DFT results

crystal, functional, remark, result
amorphous 84.4SnO₂-15.6Al₂O₃ (mol%), r2SCAN+rVV10, a learned potential made the glass; this method failed its lab check; its conductivities tend to be low, κAF at 300 K 0.860 W/m-K; α(300 K) 0.346 mm²/s
amorphous Si56C31H7O6 at 2.171 g/cm³, r2SCAN+rVV10, a learned potential made the glass, Young's modulus (Y) 116.503 GPa; mean bond length 1.996 Å; formation energy 0.008 eV per atom; hydrostatic stress (compression positive) -4.660 GPa
amorphous 58.5Ta₂O₅-30.5BaO-11Bi₂O₃ (mol%), r2SCAN with HSE06's shift, a learned potential made the glass, theoretical Tauc bandgap Eg 4.558 eV; index of refraction at 633 nm 2.057
amorphous 30.2Ta₂O₅-56.1HfO₂-13.7Al₂O₃ (mol%), r2SCAN+rVV10, a learned potential made the glass, ion-clamped dielectric constant 4.09; static relative permittivity 16.8